DFT results

Formula & Case & Functional & Remark & Result \\
\hline
oxygen vacancy complexed with NH in the vicinity of the SiO2/InGaZnO4 interface (both amorphous, model 2) & 1.7 angstroms inside the SiO2 (amorphous) from interface 1 & HISS & one site in one model; the same calculation in HSE06 missed its lab check & transition level above valence band of amorphous InGaZnO4 (+2/0) 1.10 eV \\
oxygen vacancy with incorporated nitrogen near the interface between amorphous Al2O3 and the amorphous InGaZnO4 beneath it & 5.1 angstroms inside the Al2O3 (amorphous) from interface 2 & TASK & one site in one model; includes a wider rearrangement of the stack; the same calculation in HSE06 missed its lab check & transition level above valence band of amorphous InGaZnO4 (+2/+1) 1.12 eV; transition level above valence band of amorphous InGaZnO4 (+2/0) 1.09 eV; transition level above valence band of amorphous InGaZnO4 (+1/0) 1.06 eV \\